First-principles data

crystal & functional & remark & E_a relative to separately adsorbed reactants [eV] \\
\hline
step in which adsorbed CH₂C(O)CHC(CH)O and adsorbed O react to give adsorbed CH₂C(O)CHC(C)O and adsorbed OH on Rh(100) & rev-vdW-DF2 & this method missed its lab check & 1.07 \\